Simulation summary

- Ga5AlP4As2 in P3m1, neutral Ga-on-P antisite (site 4 of 4), 36-atom cell: DFT (PBE) calculated HOMO-LUMO gap 0.000 eV
- SnSSe in P3m1, P substituting for Se (site 2 of 3), 1 in 12: HSE06 hybrid DFT (remark: doubtful: the step to a band edge, which was taken from another method's bands, may not hold here) calculated HOMO-LUMO gap 0.000 eV
- trigonal Hg3 S2 Te1 in P3m1, neutral antisite S on the Te sublattice (S_Te), 24-atom cell: HSE06 hybrid DFT calculated HOMO-LUMO gap 0.000 eV
- SiGe in R-3m, neutral Ge-on-Si antisite, 64-atom cell: GFN1-xTB (tight binding) calculated HOMO-LUMO gap 0.105 eV
- trigonal Al1 As2 Ga5 N4 in P3m1: BLYP+D3 calculated HOMO-LUMO gap 0.000 eV
- CsLiMoO4 in F-43m, Co substituting for Li, 1 in 4: HSE06 hybrid DFT calculated HOMO-LUMO gap 0.000 eV, total spin magnetic moment of the cell 2 μ_B, highest spin magnetic moment among all atomic sites 2.354 μ_B
- rhombohedral N5 Sc4 Y1 in R-3m, N-site O (O_N) (site 1 of 3), 1 in 15: DFT (PBEsol) calculated HOMO-LUMO gap 0.000 eV
- orthorhombic Al3 N1 P2 in C222, N-site O (O_N), 1 in 4: r2SCAN meta-GGA calculated HOMO-LUMO gap 0.000 eV
- monoclinic In4 S5 Se1 in C2: DFT (PBE) calculated HOMO-LUMO gap 0.189 eV
- orthorhombic Ge1 O8 Sn3 in Pmmm, Sn-site Sb (Sb_Sn) (site 2 of 3), 1 in 6: PBE+D3(BJ) calculated HOMO-LUMO gap 0.000 eV
- tetragonal As1 In2 Sb1 in P-4m2, neutral antisite In on the Sb sublattice (In_Sb), under +2% of biaxial strain in the (001) plane, 32-atom cell: DFT (PBE) calculated HOMO-LUMO gap 0.000 eV
- monoclinic Al1 As3 Ga1 In2 Sb1 in Pm, Al-site Zn (Zn_Al), 1 in 4: DFT (PBEsol) calculated HOMO-LUMO gap 0.000 eV
- trigonal Ga1 In1 Sb2 in P3m1: DFT-LDA calculated HOMO-LUMO gap 0.000 eV
- rhombohedral Ga1 In1 S3 in R32, Ga-site Al (Al_Ga), 1 in 6: PBE0@PBE (remark: doubtful) calculated HOMO-LUMO gap 1.998 eV
- monoclinic Bi1 Ge2 Sb3 Te8 in Pm, neutral Sb vacancy defect (Vac_Sb) (next to 3 Sb and 3 Te), 28-atom cell: MS2 calculated HOMO-LUMO gap 0.000 eV
- hexagonal Mo1 Se4 W1 in P-6m2, neutral W vacancy defect (Vac_W), 24-atom cell: DFT (PBE) (remark: doubtful: the moment doesn't fit the electron count, so bands are partly filled on this k-mesh) calculated HOMO-LUMO gap 0.000 eV
- trigonal Al1 Ga3 In2 Sb6 in P3m1: r2SCAN meta-GGA calculated HOMO-LUMO gap 0.050 eV
- MoSSe in P-6m2, neutral Mo vacancy (next to 6 S), 24-atom cell: HSEsol (remark: doubtful: the moment doesn't fit the electron count, so bands are partly filled on this k-mesh) calculated HOMO-LUMO gap 0.000 eV, total spin magnetic moment of the cell 1.5 μ_B, highest spin magnetic moment among all atomic sites 0.181 μ_B
- monoclinic As2 Ga6 P1 Sb3 in Pm, neutral Ga vacancy defect (Vac_Ga) (site 2 of 6), 24-atom cell: DFT (PBEsol) calculated HOMO-LUMO gap 0.000 eV
- trigonal Al1 Ga2 Sb3 in P3m1, neutral Sb vacancy defect (Vac_Sb) (next to 3 Al and 1 Ga), 24-atom cell: DFT (PBE) calculated HOMO-LUMO gap 0.000 eV
- hexagonal Mo1 O4 W1 in P-6m2, W-site Hf (Hf_W), 1 in 4: PBE+D3(BJ) calculated HOMO-LUMO gap 0.000 eV
- triclinic niobium oxide diiodide in P1, neutral O vacancy defect (Vac_O), 32-atom cell: r2SCAN0 calculated HOMO-LUMO gap 1.081 eV, highest spin magnetic moment among all atomic sites 0.002 μ_B
- tetragonal Ge1 Si2 Sn1 in P-4m2, Ge-site Bi (Bi_Ge), 1 in 8: AM05 calculated HOMO-LUMO gap 0.000 eV
- InGa5PAs5 in P3m1: PBE+D3(BJ) calculated HOMO-LUMO gap 0.134 eV